When gaseous CrO2(OiPr)2 (name: diisopropoxodioxochromium) is calculated with ωB97M-V//ωB97X-D3(BJ) (remark: not checked against measurements; the double hybrid and the other functionals disagree; the ion is at best metastable), the IP_ad is 9.54 eV.
When an excess La atom in non-crystalline MgSiO₃ (q = +3 e, averaged over the simulation cells) is calculated with HSE06 on r²SCAN geometries (remark: not checked against measurements; a learned potential made the glass; a lower path may be missing), the migration barrier over 10 Å from the lowest-energy site is 3.80 eV.
We ran rev-vdW-DF2//r²SCAN+rVV10 on BF3 adsorbed on fluorinated monoclinic ZrO2(-111), with 18.0 F per nm² (coverage 0.75 per nm², intact) (remark: not checked against measurements; the surface is metastable, as it has a lower form; a bond of the surface opens) and found that its E_slab+ads − E_slab − E_ads,free is -0.36 eV.
When the (0 0 1) face of diplatinum silicide (Pt₂Si) (I4/mmm) (Pt termination, Si site 1.35 Å deeper than the outermost atom, 17.9 Å slab with Si-terminated back face, cleaved at a 1.49 Å interplanar gap, geometry optimized with 1×1 periodicity) is calculated with r2SCAN, the vertical shift from the bulk lattice site (positive towards the vacuum) is 0.04 angstrom, the in-plane displacement from the bulk position is 0.00 angstrom, the Bader effective charge Q is 1.77 e and the d_min(Si-Pt) is 2.389 angstrom.